Calculated properties

PBEsol run on ditantalum silicide (I4/mcm), Hf_Ta, 25% Hf finished: a-axis lattice constant = 6.220 Å, cell parameter along the c axis = 5.077 Å, average bond length at the dopant site (15 nearest neighbors) = 3.040 Å, relative variation of the volume per atom = 3.167 %